DFT results

Fe9NiPd2 (space group P4/mmm) by PBEsol -> magnetic moment 2.13 μB per atom
CaNi<sub>2</sub>B<sub>2</sub>O<sub>7</sub> (space group #167) by r2SCAN -> magnetic moment 0.00 μB per atom
Sr<sub>3</sub>CoIrO<sub>6</sub> (space group #15) by PBE+U -> magnetic moment 0.18 μB per atom
Fe<sub>4</sub>AsP (space group #99), -1.2% biaxial strain parallel to (001) by TPSS -> magnetic moment 0.00 μB per atom
TiTaRuCo (space group #216), 2 GPa by PBE (remark: doubtful: the run may have ended in a false, metastable or unconverged electronic or spin state) -> magnetic moment 0.00 μB per atom
Sr<sub>2</sub>MnAlF<sub>9</sub> (space group #4) by PBE+U -> magnetic moment 0.39 μB per atom
IrNi2Au (space group Pmmm), at 1.5 GPa by PBE (remark: doubtful) -> magnetic moment 0.22 μB per atom
Li<sub>2</sub>CuW<sub>2</sub>O<sub>8</sub> (space group #2), -3% [100] uniaxial strain by revPBE -> magnetic moment 0.08 μB per atom